PBEsol0 run on CuPt-ordered GaAlAs2 (R3m), +0.75% uniaxial strain along [0001] (remark: doubtful: the k-mesh, or the interpolation on it, may be too coarse) finished: theoretical minimum direct band gap = 2.274 eV
WC run on Ca3SiSe (Imma, No. 74) finished: theoretical minimum direct band gap = 0.415 eV
PBE run on Bi2Ag4Ca (R-3m, No. 166) finished: theoretical band gap = 0.00 eV
PBE+U run on Sr3IrCr2O9 (C2/c) finished: average volume per atom = 12.7 Å³ per atom
PBE run on PdRuSi2 (P21/m), +1% biaxial strain in the (001) plane finished: first-shell Si bond distance (max.) = 3.154 Å, lattice strain perpendicular to the (001) planes = -0.787 %
MACE-MPA-0 (machine-learned potential) run on AlMn3Co4 (Im-3m, No. 229) finished: average volume per atom = 11.8 Å³ per atom
PBE run on CuOsZr2 (P4/mmm, No. 123), -1.6% uniaxial strain along [110] finished: theoretical band gap = 0.00 eV
PBEsol run on VFeSb (F-43m), on the lattice of NbFeSb (remark: without LO-TO splitting) finished: ω_max(Γ) = 246 1/cm